Computed values

| crystal | symmetry | case | functional | remark | result |
|---|---|---|---|---|---|
| IrRe | No. 51 | (100)-oriented surface | DFT-r2SCAN | - | workfunction 5.45 eV |
| GeRu2O5 | Pmn21 | - | DFT-r2SCAN | - | mass per unit volume 7.20 g/cc; formation energy with respect to competing phases 82 meV atom⁻¹; cohesion energy 5.11 eV/atom |
| chalcopyrite As2CdGe | - | (110)-oriented surface | r2SCAN+rVV10 | - | ionization potential (IP) 5.25 eV |
| O5Ti4V | No. 12 | - | DFT-r2SCAN | - | bulk modulus 198 GPa |
| RbInGeCl6 | R3 | - | the learned potential PET-MAD, at its own relaxed structure and not DFT's | - | MLIP-relaxed volume 32.18 Å^3/atom; ML-potential energy of formation for structures optimised with the same potential -1.387 eV/atom; machine-learned force field energy above the hull of competing phases at MLFF-optimised geometries 76 meV atom⁻¹ |
| BCTh2 | No. 63 | (041)-oriented surface | DFT-r2SCAN | - | specific surface energy 1.14 J/m2 |
| KLaAg6Sc3SbO12 | P312 | (11-20) surface | DFT-r2SCAN | - | ionization potential (IP) 5.20 eV |
| Cs2O3Ti | No. 63 | - | r2SCAN+U | - | heat of formation -2.60 eV/atom |
| CrGdNiSi4Sm | No. 59 | - | DFT-r2SCAN | - | shear modulus G 73 GPa; Young's modulus of elasticity 180 GPa |
| Al2Mg2O5 | No. 12 | - | DFT-r2SCAN | - | heat of formation -3.14 eV/atom |
| Co9Cu3O16 | No. 81 | - | r2SCAN+U | - | heat of formation -1.08 eV/atom |
| AsCs3F7 | No. 127 | (111)-oriented surface | r2SCAN+rVV10 | perhaps lowered by a distortion | specific surface energy 0.09 J/m2 |
| AgBHf2O6 | No. 7 | - | DFT-r2SCAN | - | calculated E_g^dir 3.17 eV |
| CrLi4NbO12W2 | No. 1 | - | r2SCAN+U | - | heat of formation -2.46 eV/atom |
| V3Te2Se | Pmma | - | r2SCAN+rVV10 | - | mass per unit volume 6.40 g/cc; formation energy with respect to competing phases 15 meV atom⁻¹; cohesion energy 4.51 eV/atom |
| AlB23Si5 | No. 1 | - | DFT-HSE06 | - | calculated E_g^dir 2.26 eV |